DFT results

At the transition-state theory on rev-vdW-DF2//r²SCAN+rVV10 (no better than guessing on published processes) level, the initial uptake of (1-ethyl-1,4-cyclohexadiene)(ethylbenzene)ruthenium with no inhibitor on clean ruthenium (0001) versus OH-terminated amorphous SiO2 (4.1 OH/nm²) (precursor partial pressure 10 Pa) (remark: this method missed its lab check on sticking probabilities; first steps on ideal surfaces, not a film's selectivity; one patch of a glass that a learned potential made; the limits are for a further step that takes 1 s or no time; the reference surface relaxed to a lower form; the slab has a lower form; this approach missed its lab check on selectivity; uptake on Ru(0001) may be too high; uptake on SiO2 is rough) shows a lower bound on the uptake rate on Ru(0001) relative to that on SiO2 at 150 °C, as log10 of 0.5, a lower bound on the uptake rate on Ru(0001) relative to that on SiO2 at 250 °C, as log10 of 1.4, a lower bound on the uptake rate on Ru(0001) relative to that on SiO2 at 350 °C, as log10 of 2.1, an upper limit of log10(R_Ru(0001)/R_SiO2) for uptake at 150 °C of 6.6, an upper limit of log10(R_Ru(0001)/R_SiO2) for uptake at 250 °C of 9.2 and an upper limit of log10(R_Ru(0001)/R_SiO2) for uptake at 350 °C of 9.3.